First-principles data

Sc4TiO4Se4 [C2/m] by r2SCAN meta-GGA => scandium 3d occupation number per atom 1.3, barycentre of the filled part of the Sc 3d band referenced to the valence band edge E_v -3.90 eV, titanium 3d occupation number per atom 2.3, barycentre of the filled part of the Ti 3d band referenced to the valence band edge E_v -3.51 eV, oxygen 2p occupation number per atom 4.9, barycentre of the filled part of the O 2p band referenced to the valence band edge E_v -4.76 eV
C14H18N2O [P-1] by r²SCAN+rVV10 => ∂E_g/∂p -98.3 meV/GPa, theoretical ∂E_g/∂(ln V) 1.07 eV, theoretical logarithmic volume derivative of the minimum direct bandgap 0.98 eV, bulk modulus −V(∂P/∂V) 10.8 GPa
Li4Gd3Si4 [Immm] by r2SCAN meta-GGA => net magnetic moment μ 0.00 μB/atom
CuCoAlO4 [P4122] by HSE06 hybrid DFT => theoretical electronic band gap 1.77 eV
Ba3ThSe5S2 [Imm2] by r²SCAN+rVV10 => hole effective mass along b 0.70 m₀, m_h* along a 1.3 m₀, m*_h,∥c 4.2 m₀
CrRh2Pt [P4/mmm] by r2SCAN meta-GGA => magnitude of the spin contribution to the chromium magnetic moment in the presence of SOC 2.96 μB
SnRuTe [P21/c] by r2SCAN meta-GGA => mean atoms-in-molecules (AIM) basin volume for Sn 20.9 Å³, mean atoms-in-molecules (AIM) basin volume for Ru 18.6 Å³, mean atoms-in-molecules (AIM) basin volume for Te 26.1 Å³
SrNi2Ir [R3m] by r2SCAN meta-GGA => net magnetic moment μ 0.21 μB/atom
C12H20Cl2N2OPt [P-1] by r²SCAN+rVV10 => valence-band hole effective mass at an angle of 11° to the reciprocal axis a* 27 m₀, hole effective mass at 22° from [01−1] 34 m₀
Cu2GeF8 [C2/m] by r²SCAN+rVV10 => volumetric mass density 4.56 g cm⁻³
AgAu10Ga2 [Fmmm] by r2SCAN meta-GGA => ε_1 at 633 nm -15, absorptive part ε_2 of the complex permittivity for 633 nm light 13
K3TlTh2Se6 [C2/m] by r²SCAN+rVV10 => mean Bader effective charge Q_B of K 0.81 e, mean Bader effective charge Q_B of Tl 0.50 e, mean Bader effective charge Q_B of Th 2.23 e, mean Bader effective charge Q_B of Se -1.23 e
Mg2GaNbN4 [Pmn21] by r2SCAN meta-GGA => formation energy from the elements -1.03 eV atom⁻¹
FeTi2(PO4)3 [R-3c] by r²SCAN+U => energy separation between the spin-up and spin-down valence band maxima 1.65 eV, width of the fully spin-polarized energy window above the CBM 1.20 eV
KSrCoCl5 [C2/c] by r²SCAN+U+rVV10 shifted to the HSE06 gap => refractive index at 589 nm nearly normal to the bc plane 1.62, n(589 nm) at 6° from c 1.64, n (E ∥ b, λ = 589 nm) 1.64
MnPd2Te6 [C2/m] by r²SCAN+rVV10 => ρλ product along the least favorable axis 34.7 ×10⁻¹⁶ Ω m², spin polarization P of the electric current 52 %
NaCaPuCl6 [P-31c] by r²SCAN+U => modulus of the calcium nuclear quadrupole coupling e²Qq/h 0.717 MHz, highest NQR transition frequency for Ca 0.154 MHz, Cl-site V_zz -4.56 ×10²¹ V/m², Cl-site field-gradient asymmetry parameter 0.45, modulus of the chlorine nuclear quadrupole coupling e²Qq/h 9.02 MHz, highest NQR transition frequency for Cl 4.66 MHz
CaPtSi2 [Cmcm] by r2SCAN meta-GGA => CIELAB lightness 72, a* value 1, CIE 1976 b* coordinate 1, C* 1
Sc6As5Se [C2/m] by r2SCAN meta-GGA => formation energy from the elements -1.67 eV atom⁻¹
FeSeS [P213], 57Fe Mössbauer spectrum by r2SCAN meta-GGA => Fe IS vs. α-Fe 0.37 mm/s, quadrupole splitting ΔE_Q of Fe -0.62 mm/s, Fe-site V_zz -3.75 ×10²¹ V/m², Fe-site field-gradient asymmetry parameter 0.00
Mg4Pd5Sb4 [R3m] by r2SCAN meta-GGA => reflectance at 450 nm 35 %, reflectance at 550 nm 18 %, reflectance at 633 nm 31 %, reflectance at 650 nm 42 %
NbPd6Ag5 [Cmmm] by r2SCAN meta-GGA => interband ε_2 at 3 eV 13, interband ε_2 at 5 eV 5.1
CeYb3S6 [P21/m] by r²SCAN+rVV10 => net magnetic moment μ 0.20 μB/atom
AcHgH2F8 [P-1] by r2SCAN meta-GGA => V/N 12.7 A^3/atom